DFT results

formula & symmetry & method & volume per atom [Å³ per atom] \\
\hline
LiNi3O4 & Cmmm & DFT-HSE06 & 8.8 \\